Crystal & System & Method & Remark & Quadrupole coupling C_Q of ⁷¹Ga [MHz] & Field-gradient asymmetry η \\
\hline
InGaZnO$_4$ (amorphous, low density, 5.24 g/cm³) & Ga atom (with a share of the trapped electrons; neighbours O at 1.87, 1.91 and 1.96 Å; nearest metal Zn at 2.45 Å; 3.39 Å from the defect) at an O vacancy (charge 0; the missing O was bonded to 2 In and 1 Ga; nearest metals In at 2.4 Å, In at 2.5 Å, Ga at 3.1 Å, Ga at 3.4 Å and In at 3.5 Å) & HSE06 on r²SCAN geometries & such values missed their lab check; a learned potential made the glass & -25.5 & 0.69 \\